Mn2FeWO6 [P1]
functional: G₀W₀@HSE06
smallest direct QP gap between same-spin bands from one-shot GW on HSE06: 2.17 eV
CBM spin splitting ΔE_CBM (G₀W₀/HSE06): 0.05 eV
bandgap from single-shot GW on top of HSE06: 2.05 eV
exchange splitting of the valence band maximum from G0W0 on top of HSE06: 1.43 eV

γ-lithium iron dioxide
functional: G₀W₀@HSE06
smallest direct QP gap between same-spin bands from one-shot GW on HSE06: 4.35 eV
CBM spin splitting ΔE_CBM (G₀W₀/HSE06): 0.00 eV
bandgap from single-shot GW on top of HSE06: 4.23 eV
exchange splitting of the valence band maximum from G0W0 on top of HSE06: 0.00 eV

rhombohedral FeF3 [R-3c]
functional: G₀W₀@HSE06
smallest direct QP gap between same-spin bands from one-shot GW on HSE06: 7.99 eV
CBM spin splitting ΔE_CBM (G₀W₀/HSE06): 0.00 eV
bandgap from single-shot GW on top of HSE06: 7.98 eV
exchange splitting of the valence band maximum from G0W0 on top of HSE06: 0.00 eV

Ni(ClO4)2 (nickel(II) perchlorate) [R-3]
functional: G₀W₀@HSE06
smallest direct QP gap between same-spin bands from one-shot GW on HSE06: 7.65 eV
CBM spin splitting ΔE_CBM (G₀W₀/HSE06): 1.77 eV
bandgap from single-shot GW on top of HSE06: 7.60 eV
exchange splitting of the valence band maximum from G0W0 on top of HSE06: 0.04 eV